First-principles data

Task: estimate the r2SCAN+rVV10 result for polar orthorhombic (Pca21) HfO2 with N on 1.56% of the anion sites and F on 1.56% of the anion sites (stress-free, Hf32O62NF cell, lowest unconstrained path found for polarization reversal in 32 formula units) (remark: not checked against measurements).
Answer: ferroelectric switching barrier 58.9 meV per formula unit

Q: What does RPBE give for Cu diffusion along the coincidence interface of Ru(0001) with O-terminated α-quartz SiO2(0001) (near-coincidence 13:4 cell, rotated through 13.9°, SiO2 layer under -0.9% and -0.9% in-plane strain) (remark: the same calculation in r2SCAN missed its lab check; an idealized interface)?
A: The Cu_Ru–V_Ru pair migration barrier along [2-1-10] is 2.49 eV, the Cu_Ru–V_Ru pair migration barrier along [01-10] is 2.49 eV, the E_m of the Cu interstitial/interstitialcy along [2-1-10] is 0.79 eV and the E_m of the Cu interstitial/interstitialcy along [01-10] is 0.79 eV.

Q: What does r2SCAN+rVV10//rev-vdW-DF2 give for the reaction BH3* → BH2* + H* on Ir(211) precovered with 3.7 B per nm² (1.09 nm² cell) (remark: not checked against measurements; a bond is so stretched that an adsorbate may be little more than its pieces; an adsorbed state may be short-lived)?
A: The ΔE_rxn (species adsorbed separately) is 0.34 eV.

Q: What does HSE give for an O vacancy with added F near the interface of amorphous HfO2 on amorphous SiO2 (2.0 Å into the amorphous HfO2 from interface 1) (remark: one site in one model; a nearby site is lower; a lower state of another sort isn't counted; not checked against measurements)?
A: The binding energy of F relative to a free F atom (positive if bound), charge state +1 before and after binding is 7.04 eV.

Task: estimate the PBE0-D3(BJ)//ωB97X-D3(BJ) result for the gas-phase dissociation WCl5(NMe3) → WCl4(NMe3) + Cl (remark: not checked against measurements).
Answer: BDE at 0 K 2.53 eV

Q: What does LDA give for In-substituted polar orthorhombic HfO2 with In on 6.25% of cation sites and 1.56% of the O sites vacant to compensate it (biaxially strained (0%) (001) film, single Hf30In2O63 SQS, coherent polarization reversal by exchange of the polar and nonpolar spacer layers) (remark: not checked against measurements)?
A: The ferroelectric switching barrier is 65.0 meV per formula unit, the total energy change on polarization reversal with the dopant configuration frozen is 9.8 meV per formula unit and the spontaneous polarisation along c, taken as half the switched charge is 53.0 μC/cm2.

Q: What does LAK on r2SCAN geometries give for an O atom (bonded to 1 In, 1 Ga and 2 Zn; 2.76 Å from the defect) at two interstitial H from a split H2 (charge 0; as one H on metal and a hydroxyl; the metals nearest to either H are Zn at 1.6 Å, Zn at 2.5 Å, In at 2.6 Å, In at 2.6 Å and In at 2.8 Å) in amorphous In-Ga-Zn oxide (In:Ga:Zn = 1:1:2) (remark: such values missed their lab check; a learned potential made the glass)?
A: The ¹⁷O C_Q is -2.64 MHz.

Q: What does PBEsol ΔSCF on r2SCAN+rVV10 geometries give for a Si atom (bonded to 3 C and Cl) of intact adsorbed SiMe3Cl on fluorinated wurtzite ZnO(10-10), with 11.9 F per nm² (coverage 0.75 per nm²) (remark: not checked against measurements; the surface is metastable, as it has a lower form; at best metastable, as a reacted form is lower; a bond of the surface opens)?
A: The Si 2p3/2 binding energy shift relative to Si bonded to 3 C and one Cl in gas-phase SiMe3Cl is 0.76 eV.

Q: What does GGA-PBEsol give for antipolar orthorhombic Pbca HfO2 with a lanthanum cation fraction of 12.5% and a compensating oxygen-vacancy concentration of 3.12% of O sites (film constrained in plane to the (111) net of the polar phase, biaxially strained by 0%, own lowest-energy orientation, alloy modeled by one Hf28La4O62 SQS) (remark: not checked against measurements)?
A: The pseudocubic short-axis length is 5.059 Å, the middle pseudocubic lattice parameter is 5.150 Å and the largest pseudocubic lattice parameter is 5.265 Å.

Task: estimate the rev-vdW-DF2//r2SCAN+rVV10 result for the removal of one surface atom as H2O(g) on HCl-covered hexagonal La2O3(0001) (11.6 HCl per nm², starting from the bare surface) (1.20 nm² supercell) (remark: not checked against measurements; a rebuilt layer, which a real surface needn't reach; an upper bound).
Answer: energy of removal at the most favourable site found, using surface ligands where any are needed 1.15 eV

Q: What does TASK give for interstitial O near the interface of Al2O3 on cation-terminated In0.5Ga0.5As(001) (3.0 Å into the In0.5Ga0.5As from interface 2, the lower cation-terminated (001) face of In0.5Ga0.5As against Al2O3, bonded to 1 As + 1 Ga at charge 0, bonded to 2 Al + 1 Ga at charge -2) (remark: one site in one model; shallow levels aren't counted; its depth differs with its charge)?
A: The thermodynamically stable charge state for E_F at the In0.5Ga0.5As valence band maximum is 0.00 e and the most stable defect charge when the Fermi energy is at the bottom of the In0.5Ga0.5As conduction band is -2 e.

Task: estimate the HSE result for an O vacancy with added H and OH near the interface of SiO2 on the polar faces of 4H-SiC (0.9 Å into the a-SiO2 from interface 1, (0001) Si face of 4H-SiC in contact with SiO2) (remark: one site in one model).
Answer: net spin moment of the cell at charge -1 1 μB and largest local magnetic moment by Hirshfeld analysis, on Si, charge state -1 0.22 μB